First-principles data

| formula | space group | case | functional | result |
|---|---|---|---|---|
| Ta3Nb3AsP5 | P1 | Hf substituting for Ta (next to 4 As and 2 P), 1 in 12 | GGA-PBEsol | theoretical gap between filled and empty levels 0.000 eV |
| Zr2S | P-3m1, trigonal | - | GGA-PBEsol | density of states within about 0.4 eV of the Fermi level 0.566 states/eV per atom; shear modulus (Hill average) 47.26 GPa; Young's modulus (Hill average) 126.2 GPa; elastic constant C11 195.7 GPa; elastic constant C12 81.96 GPa; elastic constant C13 92.95 GPa |